At the ωB97M-V//r2SCAN+rVV10 level, the ligand transfer F* + TiCl4 → Cl* + TiFCl3, which hands Cl to a top Ga atom (originally bonded to 3 F and 2 O; already with 2 Cl in place of as many F) on fluorinated β-Ga₂O₃(010), θ(F) = 11.6 nm⁻² (cell area 1.37 nm²) (remark: not checked against measurements; the ligand ends on another atom; the surface is metastable, as it has a lower form) shows an energy change from the most tightly bound state found to the separated products of 1.32 eV. According to DFT-HSE06, the (Mg(Hf)–W(Hf)) defect complex in m-hafnia (charge -1, spin 1/2, about C1 symmetry, nucleus: W with 7 O at 1.86 to 2.22 Å, part of the defect and with the most spin) (remark: transition-metal guests' couplings missed their lab check; the orbital term is left out, and may be large; the isotropic part lacks core polarization; in a test radical the isotropic part was over 25% off the all-electron value) has an anisotropic ¹⁸³W hyperfine coupling constant b (A∥ = a + 2b) of -33.0 MHz. At the transition-state theory on RPBE with PBEsol's prefactor level, an isolated Cr adatom at the A step of stepped Pd(111) (square microfacet) (remark: the same calculation in r2SCAN+rVV10 missed its lab check on barriers; the slab's magnetism may be an artefact; the prefactor is assumed, and may be tenfold off; only a scale, as the barrier is under 3 kT) shows an exchange rate per path for step descent at 400 °C of 1.4e+11 s⁻¹. According to ωB97M-V//ωB97X-D3(BJ), the gas-phase dissociation Y(NEtMe)2(OH)⁺ (rearranged) → Y(NEtMe)(OH)⁺ (rearranged) + NEtMe (remark: not checked against measurements) has a dissociation energy at 0 K of 1.97 eV. At the r2SCAN+rVV10 level, Pr-doped tetragonal (P42/nmc) Hf₀.₅Zr₀.₅O₂ with Pr on 18.8% of cation sites and compensating vacancies on 4.69% of O sites (stress-free, Hf₁₃Zr₁₃Pr₆O₆₁ SQS supercell, one configuration) (remark: the tetragonal cell is distorted, and is tetragonal only on average; nearer to cubic than to tetragonal) shows an effective CN of Pr of 7.4, a mean bond length at Pr sites of 2.418 angstrom, an effective CN of Hf of 6.6, a mean bond length at Hf sites of 2.129 angstrom, an effective CN of Zr of 6.5 and a mean bond length at Zr sites of 2.153 angstrom. At the LC-ωPBE-D3(BJ)/SMD//B3LYP-D4 with no outer waters level, the aqueous conversion of [Ba(C4H5O6)(H2O)8]⁺ (tricapped trigonal prismatic, singlet, ligand bound by 1 carboxyl O, protonated at alcohol O ×2 and carboxyl O) to [Ba(C4H5O6)(H2O)6]⁺ (tricapped trigonal prismatic, singlet, ligand bound by 2 alcohol OH and 1 carboxyl O, protonated at carboxyl O and coordinated alcohol O ×2) (balanced by liquid water; ligand, in any protonation state: L-tartrate) (remark: not checked against measurements) shows a ΔG°(25 °C) of 0.0 kJ/mol. According to r2SCAN+rVV10//rev-vdW-DF2, H₂O₂_ad → 2 OH_ad on Pt(111) (remark: the same calculation in rev-vdW-DF2 missed its lab check) has an E_a from the adsorbed reactant of 0.14 eV and a transition-state energy referenced to the vapor-phase reactant of -0.52 eV. According to r2SCAN with semicore states, an O atom (bonded to 2 In and 1 Ga at 1.82 to 2.16 Å) in amorphous In-Ga-Zn-O (In:Ga:Zn = 10:1:1) (defect-free quenched configuration #5) (remark: such values missed their lab check; a learned potential made the glass) has a ¹⁷O NMR quadrupolar coupling parameter C_Q of 5.14 MHz.